Simulation summary

At the LDA level, ZrTaC2 [P4/mmm] shows a density of states within about 0.4 eV of the Fermi level of 0.266 states/eV per atom.